Computed values

Formula & Space group & Case & Functional & Remark & Result \\
\hline
amorphous oxide with a metal composition of In:Ga:Zn = 3:1:2 & - & O atom (bonded to 2 In and 1 Zn; 3.33 Å from the defect) at an O vacancy (charge +2; the missing O was bonded to 1 In, 2 Ga and 1 Zn; nearest metals Zn at 2.0 Å, In at 2.1 Å, Ga at 2.2 Å, Ga at 2.3 Å and In at 3.7 Å) & r²SCAN & such values missed their lab check; a learned potential made the glass; includes a lasting rearrangement of the glass & NQCC C_Q for ¹⁷O 5.59 MHz; asymmetry parameter η of the electric field gradient tensor 0.29 \\
isolated neutral Ti–Ga atom pair & - & b = 0 trajectory on the lowest electronic state found, as a function of relative translational energy & scalar-relativistic Hartree-Fock & not checked against measurements & apsis of the collision at 1 eV 2.159 Å; apsis of the collision at 3 eV 1.921 Å; apsis of the collision at 10 eV 1.608 Å; apsis of the collision at 30 eV 1.304 Å; apsis of the collision at 100 eV 1.001 Å; apsis of the collision at 300 eV 0.745 Å \\
amorphous SiO2 with 4.1 OH per nm² & - & reaction O-H* + Mo(C6H6)2 → O-Mo(C6H6)(C6H6·H)* at a full inhibitor layer of (dimethylamino)trimethylsilane (bound by SiMe3(NMe2) + H* → SiC3H9* + C2H7N; 2.8 per nm²), less one molecule per cell,, 1.45 nm² cell, gas at 10 Pa & transition-state theory on optB88-vdW//r²SCAN+rVV10 & not checked against measurements; a structure isn't fully relaxed; one patch of a glass that a learned potential made; the product can fall back, so it assumes a further step that takes 1 s; the slab has a lower form; with estimated vibrations & log10 of the net rate per site in s⁻¹ at 150 °C, ignoring competing reactions -14.0; log10 of the net rate per site in s⁻¹ at 250 °C, ignoring competing reactions -12.4; log10 of the net rate per site in s⁻¹ at 350 °C, ignoring competing reactions -12.6 \\
Pca2₁ Hf₀.₅Zr₀.₅O₂ with 9.38% Cd on cation sites, compensated by vacancies on 4.69% of O sites & - & at zero stress, single quasirandom Zr₁₅Hf₁₄Cd₃O₆₁ supercell without domain walls, tensor axes: 1 long axis, 3 along P (P = 0 in fluorite) & HSE & not checked against measurements; the polar phase is strongly distorted; a more distorted form of the stress-free polar phase is lower; functionals disagree widely & piezoelectric charge constant d33 -1.6 pm/V; d33,f (clamped film, along c) -1.94 pm/V \\
process e⁻ + SiF₂(SH) → SiF₂⁻ + SH (DEA, gas phase) & - & - & PBE0-D3(BJ)//ωB97X-D3(BJ) & not checked against measurements & 0 K thermochemical limit for the reaction 1.50 eV \\
amorphous HfO2 with 6.7 F per nm² & - & etch step *HfF4 + HF(g) → *HfF4-F + H (on 1 O) (HF splitting its H-F bond), at a site where one Hf atom starts bonded to O at 1.96, O at 2.03, O at 2.03, F at 2.16, F at 2.18, F at 2.25, F at 2.43 Å, 1.19 nm² cell & r²SCAN+rVV10 & one patch of a glass that a learned potential made; one site of one small amorphous model; the saddle covers only a later part of the step; the surface is metastable, as it has a lower form & Bader charge on the reacting Hf atom in the transition state 2.77 e; Bader charge on the reacting O atom in the transition state -1.35 e; Bader charge on the reacting F atom in the transition state -0.75 e; Bader charge on the reacting H atom in the transition state 0.67 e \\
gas-phase dissociation InMe(NCO) → InMe + NCO & - & - & r²SCAN-D4//ωB97X-D3(BJ) & not checked against measurements & ΔE_diss(0 K) 2.71 eV \\
monoclinic InGaZnO₄ (indium gallium zinc oxide) & P2/m, No. 10 & S_O, cation-ordered structure, O site coordinated by 2 Ga + 2 Zn, average distance 2.03 Å, total magnetic moment 1 μB for q = +1 and 0 μB for q = 0, metastable configuration for q = 0 & DD-r²SCAN & one charge is never the lowest (negative U); such values missed their lab check & FWHM at 0 K of the luminescence from electron capture by a centre of charge +1 0.45 eV; PL band width W(0 K) for hole capture by the 0 state 0.39 eV \\
single CO₂ molecule on free-standing 1L h-BN with a triangular N-centred four-atom vacancy whose 6 edge atoms are replaced by O & - & in its well within the opening & HSE06-D3(BJ) on r²SCAN+rVV10 geometries & - & theoretical Γ-point band gap (68-atom sheet supercell) 5.92 eV \\
A-type La₂O₃ & - & Rh_La & HSE & less sure for a partly filled d or f shell; r2SCAN misplaces the host's 4f levels; the host's gap may be too narrow & double acceptor level (-1/-2) above Ev 2.96 eV; double acceptor level (-1/-2) below Ec 2.32 eV; transition level (-2/-4) above Ev 4.16 eV; transition level (-2/-4) below Ec 1.12 eV \\
an extra Ge atom in organosilicate glass (SiCOH) with two methyl groups to three Si & - & charge +2, Fermi level at mid-gap, mean over cells' lowest sites & r²SCAN+rVV10 on r²SCAN geometries & not checked against measurements; the glass is a bond-switching model & solution energy referenced to bulk Ge 4.54 eV; E_sol (ref. free Ge atom) 0.48 eV \\
Pd(110) + 1.2 Cl/nm² (adsorbed on the bare surface) & - & periodic surface cell, 0.86 nm² in area & r²SCAN+rVV10 & its electronic state is in doubt; r2SCAN+rVV10's magnetism here may be an artefact; this method missed its lab check on level shifts & work function 5.14 eV; work function change relative to the unmodified surface 0.39 eV \\
adsorbed HI on Mo(321) & - & - & rev-vdW-DF2 & - & vibrational zero-point energy change accompanying adsorption 0.02 eV; net charge of the adsorbed species by Bader analysis -0.10 e; work-function difference between the surface with and without the adsorbate, one adsorbate per 1.11 nm² -0.35 eV; highest-frequency harmonic mode of the adsorbate 1612 cm-1 \\
hexagonal V₂AlC (vanadium aluminum carbide) & P6₃/mmc, No. 194 & H interstitial migration, ∥ [001], direction of lowest diffusivity, no quantum tunneling & PBEsol + harmonic transition-state theory on rescaled r²SCAN geometries and vibrations & not checked against measurements & log₁₀ D (D in m²/s) at 100 °C -35.4; log₁₀ D (D in m²/s) at 400 °C -21.8; log₁₀ D (D in m²/s) at 800 °C -15.5; apparent activation energy of the diffusion coefficient at 400 °C 2.25 eV; base-10 logarithm of the Arrhenius prefactor for diffusion in m²/s at 400 °C -4.9 \\
substitutional Cl at the O site in a-InGaZnO with In:Ga:Zn = 1:2:1 & - & at the oxygen site bound to gallium at 1.84 and 1.87 Å and to zinc at 2.33 Å before defect formation & HSE & a learned potential made the glass; not checked against measurements; one site in one model & transition level (+1/-1) below Ec -0.84 eV \\
D019 Mg₃Sn & - & r²SCAN geometry & r²SCAN + Boltzmann transport with a constant mean free path & this method missed its lab check; the bands' parts of the mean Hall coefficient nearly cancel, so unequal scattering could change even its sign & single-band carrier concentration at 295 K from the absolute value of the mean RH 3.79 ×10²² cm⁻³; Hall mobility per nm of mean free path at 295 K 1.43 cm²/(V s) \\
gas-phase dissociation guan → CH3CHNC(N(CH3)2)NCH(CH3)2 + CH3 & - & parent molecule: the neutral radical of the N,N'-diisopropyl-2-dimethylamidoguanidinato ligand & r²SCAN-D4//ωB97X-D3(BJ) & not checked against measurements & ΔE_diss(0 K) 0.88 eV \\
otherwise H-covered Si(110) & - & reaction Ge2H6(g) → Ge2H5* + H* (dissociative adsorption) at two bonded surface atoms (bare Si and bare Si), 1.25 nm² cell & transition-state theory on r²SCAN+rVV10 & this method missed its lab check on barriers & log rate (base 10, s⁻¹ per free site) with the gas at 1 Torr as the initial state, at 400 °C 2.9; log rate (base 10, s⁻¹ per free site) with the gas at 1 Torr as the initial state, at 600 °C 2.7; log rate (base 10, s⁻¹ per free site) with the gas at 1 Torr as the initial state, at 800 °C 2.6; log rate (base 10, s⁻¹ per free site) with the gas at 1 Torr as the initial state, at 1000 °C 2.6; common logarithm of the rate constant in s⁻¹ for the adsorbed reactant to cross the barrier at 400 °C 10.5; common logarithm of the rate constant in s⁻¹ for the adsorbed reactant to cross the barrier at 600 °C 11.0 \\
amorphous oxide with a metal composition of In:Ga:Zn = 2:1:1 & - & In atom (bonded to 5 O; 3.10 Å from the defect) at an O vacancy holding two H (charge 0; as two H on metals; the missing O was bonded to 3 In and 1 Zn; nearest metals In at 2.0 Å, In at 2.2 Å, In at 2.3 Å, Zn at 3.1 Å and Ga at 3.6 Å) & LAK on r²SCAN geometries & such values missed their lab check, which had only other elements; a learned potential made the glass; the sign means little, as η is near 1 & ¹¹⁵In nuclear quadrupole coupling constant (C_Q) -165 MHz \\
gadolinium-doped wurtzite GaN (50% of cation sites) & - & zero stress, one Ga₂₄Gd₂₄N₄₈ SQS supercell, coherent switching path through the planar layered-hexagonal structure & GGA-PBEsol & not checked against measurements & ferroelectric switching barrier 153.9 meV per formula unit; total energy change on polarization reversal with the dopant configuration frozen 11.1 meV per formula unit \\
MgO (magnesium oxide) & - & P_O, using elemental reference phases for the atomic chemical potentials & HSE & not checked against measurements & formation energy (EF = Eg/2) 9.97 eV; preferred defect charge q with the electron chemical potential at mid-gap -1 e; defect formation energy ΔHD,q (q = +3, EF = EV) 3.74 eV; defect formation energy ΔHD,q (q = +1, EF = EV) 7.94 eV; defect formation energy ΔHD,q (q = 0, EF = EV) 10.11 eV; defect formation energy ΔHD,q (q = -1, EF = EV) 13.24 eV \\
CsCl-type MgHg & - & r²SCAN geometry & LAK + Boltzmann transport with a constant mean free path & the same calculation in r2SCAN missed its lab check; the mean Hall coefficient's sign depends on the scattering that is assumed & ordinary Hall coefficient for ωcτ ≪ 1 at 295 K (RH < 0 for electrons) -0.249 ×10⁻¹⁰ m³/C \\
bixbyite In2O3 & Ia-3 & vacancy of O next to a vacancy of O, net spin 1 μB at charge +3 and 0 μB at charge +2, in a metastable form at charge +3 & r²SCAN & one charge is never the lowest (negative U); the pair isn't bound at some charges; such energies were too low in their lab check & Eem^vert (e⁻ capture, initial q = +3) 0.60 eV \\
B on the Al site at the 180° domain boundary on the (21-30) plane in wurtzite AlN & - & IDB* with kinks every 2½ cells, wall stepping by motion of these kinks, -2% biaxial strain perpendicular to the polar axis, charge state 0, one defect per 81 Å² of wall area & r²SCAN+rVV10 & - & minimum bond length at B in the minimum-energy configuration at the domain wall 1.61 Å; B Bader charge at the energetically favored wall site 2.23 e; shortest bond distance around B in the more stable domain 1.64 Å; QB(B), lower-energy domain 2.20 e \\
interstitial H in amorphous In-Ga oxide (In:Ga = 1:1) & - & mean over sites & HSE & a learned potential made the glass; not checked against measurements; the RPA puts such levels lower in energy; some of its traps are shallow in r2SCAN, and may ionise in a larger cell & transition level (+1/-1) below Ec -0.74 eV; E_CBM − ε(+1/-1), with any energy-lowering hop made in each charge state -0.74 eV \\
an isolated pair of neutral Sn and Hf atoms & - & lowest electronic state found, spin-unrestricted & scalar-relativistic r²SCAN & - & net number of unpaired spins at a separation of 0.4 Å 0.00; net number of unpaired spins at a separation of 0.45 Å 0.00; net number of unpaired spins at a separation of 0.5 Å 2; net number of unpaired spins at a separation of 0.6 Å 2; net number of unpaired spins at a separation of 0.7 Å 2; net number of unpaired spins at a separation of 0.8 Å 2 \\
hydroxylated monoclinic ZrO2(-111), with 4.5 bridging OH per nm² & - & reaction Ru(tmm)(CO)3 → Ru(tmm)(CO)2* + CO (Ru(tmm)(CO)3 = tricarbonyl(trimethylenemethane)ruthenium) at a full inhibitor layer of butylphosphonic acid (bound by BuPO3H2 + OH* → PC4H10O3* + H2O; 4.5 per nm²), 1.33 nm² cell, gas at 10 Pa & transition-state theory on r²SCAN+rVV10 & not checked against measurements; a surface atom is drawn up, over an unknown barrier; from a constrained structure, not a true saddle; the reference layer relaxed to a lower form; with estimated vibrations & log10 of the forward prefactor in s⁻¹ at 250 °C, with the adsorbed state as the initial state 12.9; log10 of the forward rate constant from the adsorbed state (s⁻¹) at 250 °C -68.3 \\
the reaction CH3CH2CH2CH2* → CH3CH2CH2CH* + H* on Rh(211) & - & - & r²SCAN+rVV10//rev-vdW-DF2 & not checked against measurements; the slab's lower magnetic state isn't used & reaction energy for separately adsorbed reactants and products -0.22 eV \\
Pca2₁ Hf₀.₅Zr₀.₅O₂ with 6.25% Y on cation sites, compensated by vacancies on 1.56% of O sites & - & on a (111) polar-phase template at 0% epitaxial strain, in its own energetically favored orientation, one Hf₁₅Zr₁₅Y₂O₆₃ quasirandom configuration & r²SCAN+rVV10 & - & effective coordination number (ECN) of Y 6.4; average bond distance of Y to its bonded neighbors 2.258 Å; effective coordination number (ECN) of Hf 6.7; average bond distance of Hf to its bonded neighbors 2.132 Å; effective coordination number (ECN) of Zr 6.6; average bond distance of Zr to its bonded neighbors 2.142 Å \\
wurtzite GaN & P63mc & Ge on Ga's site next to P on N's site, charge +1, atom: Ge with 3 N at 1.88 Å and 1 P at 2.18 Å, part of the defect & r²SCAN ΔSCF & such values missed their lab check & Ge 2p core-level binding energy shift relative to substitutional Ge on the Ga site in charge state +1 -0.31 eV; initial-state component of the Ge 2p XPS chemical shift, referenced to germanium substituting for gallium in the +1 charge state -0.12 eV; final-state screening term in ΔEB(Ge 2p) relative to Ge_Ga(q = +1) -0.19 eV \\
clean W(110) & - & C atom (in C5H5; bonded to H and 2 C, and to 2 W of the surface) of the adsorbed product of the step RuCp2 → Ru(C5H5)* + C5H5*, surface coverage 0.88 nm⁻² & RPBE ΔSCF on r²SCAN+rVV10 geometries & not checked against measurements; the product may have lower forms & chemical shift of the carbon 1s binding energy relative to C with one H, 2 C and one Ru as neighbours in ruthenocene vapour, with the surface's pre-adsorption work function added -1.04 eV \\
gaseous BH(NEt2) & - & name: (diethylamido)hydridoboron & B2GP-PLYP-D3(BJ)//ωB97X-D3(BJ) & not checked against measurements & vertical ionisation energy (VIE) 7.31 eV; adiabatic ionization energy 6.00 eV \\